Simulation summary

Compound & Space group & Method & Lowest optical-branch frequency at the BZ center (negative for an imaginary mode) [cm⁻¹] \\
\hline
ordered In0.6Al0.4P & P4/mmm & PET-OMat-S (machine-learned potential) & 19.17 \\
CsGeH & P21/m & PET-MAD-S 1.6 (machine-learned potential) & 47.51 \\
Tl2BiO5 & C2/c & MACE-MPA-0 (machine-learned potential) & 43.36 \\
Fe13Co2 & C2/m & EAM (force field) & 118.1 \\
Sc4PbAsTe2 & P2/m & HSE06 hybrid DFT & 66.93 \\
PAuF6 & Fm-3m & SevenNet-l3i5 (machine-learned potential) & -52.85 \\
RbRhSe2 & R-3m & PET-OMat-S (machine-learned potential) & 66.35 \\
Ag2UO4 & Cmmm & r2SCAN meta-GGA & -31.66 \\